In4GaSb5 (R-3m), at 2 GPa; PET-OMat-S (machine-learned potential) (remark: doubtful: it relaxed to a cell whose proportions differ from the given one's by over 8%); volume per atom 26.8 Å³ per atom
Mn1 Ni1 O7 V2 (C2, #5), uniaxial strain ∥ [001]: -4.5%; MACE-MPA-0 (machine-learned potential) (remark: not the ground state); volume per atom 12.7 Å³ per atom